Computed values

At the r2SCAN+rVV10 level, KBiCdBr6 (space group P-31c) shows a hole eff. mass (ab plane) of 11 m0 and a mh* along c of 12 m0.
According to r2SCAN meta-GGA, PdSrLiF6 (space group C2, no. 5) has an effective hole mass parallel to b of 17 m0 and a hole effective mass along [10−1] of 20 m0.
According to r2SCAN+rVV10, BiAg3Te3 (space group R-3, no. 148) has a hole eff. mass (ab plane) of 0.54 m0 and a mh* along c of 0.49 m0.
According to r2SCAN meta-GGA, ZnFr2F4 (space group I4/mmm, no. 139) has a hole eff. mass (ab plane) of 3.0 m0.
At the r2SCAN+rVV10 level, BiMgCa2Sb (space group Cmc21, no. 36) shows a mh* along c of 0.12 m0, an effective hole mass parallel to b of 0.52 m0 and a m*h,a of 0.75 m0.
According to r2SCAN+rVV10, ScCuRbCl6 (space group C2, no. 5) has a hole effective mass mh* at 20° from [100] of 12 m0 and an effective hole mass parallel to b of 12 m0.
According to r2SCAN+rVV10, KH7C3O3 (space group C2/m) has an effective hole mass parallel to b of 1.6 m0, a hole effective mass mh* at 3° from [100] of 1.8 m0 and a m* of holes at 3° from the normal to (001) of 21 m0.
At the r2SCAN+rVV10 level, AuAgCs2Br2Cl4 (space group I4/mmm, no. 139) shows a hole eff. mass (ab plane) of 0.50 m0 and a mh* along c of 0.44 m0.
At the r2SCAN+U level, Co2Na5O5 (space group C2/c, no. 15) shows a hole band mass in a direction inclined at 3° to [001] of 5.2 m0, an effective hole mass parallel to b of 5.7 m0 and a hole effective mass mh* at 3° from the (100) normal of 11 m0.
At the r2SCAN meta-GGA level, W2Zn2SrBa3O12 (space group R3m, no. 160) shows a hole eff. mass (ab plane) of 0.93 m0 and a mh* along c of 0.94 m0.
At the r2SCAN+rVV10 level, TaCl4 (tantalum tetrachloride) (space group C2/m, no. 12) shows an effective hole mass parallel to b of 47 m0.
At the r2SCAN+U level, UGa2SrBr8 (space group P2/m, no. 10) shows a hole band mass in a direction inclined at 6° to [001] of 1.5 m0, a hole effective mass mh* at 6° from the (100) normal of 3.2 m0 and an effective hole mass parallel to b of 26 m0.
According to r2SCAN+rVV10, C6H14N4O6 (space group P21/c, no. 14) has a hole effective mass mh* at 4° from [100] of 3.5 m0, an effective hole mass parallel to b of 18 m0 and a m* of holes at 4° from the normal to (001) of 42 m0.
According to r2SCAN meta-GGA, AlNbO4 (aluminum niobate) (space group C2/m, no. 12) has an effective hole mass parallel to b of 5.6 m0 and a m*h,a of 7.0 m0.
At the r2SCAN+rVV10 level, C15H13N5O (space group P-1) shows a hole eff. mass (13° from [1−10]) of 10 m0 and a m* of holes at 9° from the normal to (001) of 25 m0.
At the r2SCAN meta-GGA level, Hf2YF11 (space group Ibam, no. 72) shows a m*h,a of 7.3 m0, an effective hole mass parallel to b of 9.3 m0 and a mh* along c of 11 m0.
According to r2SCAN+rVV10, C8H9F8N4NiP (space group P4/nmm) has a hole eff. mass (ab plane) of 16 m0.
At the r2SCAN+rVV10 level, C3H7NO5 (space group P21/c) shows an effective hole mass parallel to b of 2.9 m0 and a hole effective mass mh* at 10° from [100] of 24 m0.
According to r2SCAN meta-GGA, Sm3NaSiS7 (space group P63, no. 173) has a hole eff. mass (ab plane) of 2.2 m0 and a mh* along c of 1.9 m0.
According to r2SCAN meta-GGA, PaLiSeS2 (space group P21/m, no. 11) has a hole band mass in a direction inclined at 9° to [001] of 0.25 m0, an effective hole mass parallel to b of 0.47 m0 and a hole effective mass mh* at 9° from the (100) normal of 2.0 m0.
According to r2SCAN+U+rVV10, VLiI4 (space group P-1, no. 2) has a m*h,a of 0.51 m0, a hole effective mass mh* at 3° from the b* axis of 2.9 m0 and a hole band mass in a direction inclined at 3° to [001] of 17 m0.
According to r2SCAN meta-GGA, Be4SrLi2O6 (space group P4/ncc, no. 130) has a hole eff. mass (ab plane) of 8.8 m0 and a mh* along c of 1.7 m0.
According to r2SCAN meta-GGA, NpMg3Li2S6 (space group C2/m, no. 12) has a hole band mass in a direction inclined at 2° to [001] of 3.0 m0, an effective hole mass parallel to b of 15 m0 and a hole effective mass mh* at 2° from the (100) normal of 20 m0.
According to r2SCAN meta-GGA, V4CuLi3O12 (space group C2, no. 5) has a hole effective mass mh* at 4° from [100] of 6.7 m0, an effective hole mass parallel to b of 7.7 m0 and a m* of holes at 4° from the normal to (001) of 25 m0.
At the r2SCAN meta-GGA level, La2Si2O7 (lanthanum disilicate) (space group C2/m, no. 12) shows an effective hole mass parallel to b of 1.6 m0, a m* of holes at 25° from the normal to (001) of 3.5 m0 and a hole effective mass mh* at 25° from [100] of 5.4 m0.
According to r2SCAN meta-GGA, TlRhS2O8 (space group C2/m, no. 12) has an effective hole mass parallel to b of 1.3 m0 and a mh* along c of 3.0 m0.
At the r2SCAN meta-GGA level, Ga3O7As (space group R3m, no. 160) shows a hole eff. mass (ab plane) of 5.2 m0 and a mh* along c of 6.7 m0.
At the r2SCAN+rVV10 level, SOCl2 (space group P21/c) shows a hole eff. mass (15° from [101]) of 5.2 m0, a hole eff. mass (6° from [10−1]) of 22 m0 and an effective hole mass parallel to b of 24 m0.
At the r2SCAN meta-GGA level, InAgAs2O7 (space group C2/c, no. 15) shows a hole effective mass mh* at 9° from the (100) normal of 7.3 m0, an effective hole mass parallel to b of 7.9 m0 and a hole band mass in a direction inclined at 9° to [001] of 25 m0.
According to r2SCAN meta-GGA, Zn2GeSiAs4 (space group I-4, no. 82) has a hole eff. mass (ab plane) of 0.38 m0 and a mh* along c of 0.32 m0.
At the r2SCAN+U level, CrPbNaF6 (space group P-31c, no. 163) shows a hole eff. mass (ab plane) of 4.1 m0 and a mh* along c of 2.3 m0.
At the r2SCAN+rVV10 level, SnCs2BrCl3 (space group I4mm, no. 107) shows a hole eff. mass (ab plane) of 0.15 m0.